thermal ALD growth of Rh on the Rh(111) surface by alternating pulses of (η5-C5H4Et)Rh(CO)2 and NH3, doses: 10 Pa for 2 s then 100 Pa for 10 s, with 5 s purges; a mean-field microkinetic model on rev-vdW-DF2 (worse than guessing on published processes) (remark: this model missed its lab check; the model has no sink for the precursor's carbon, so any that stays limits growth; no growth of Rh, with solid C favoured; that may be false, as this functional puts deposition too far uphill); net Rh growth per cycle (100 °C) 0.00 atoms/nm²; net Rh growth per cycle (300 °C) 0.063 atoms/nm²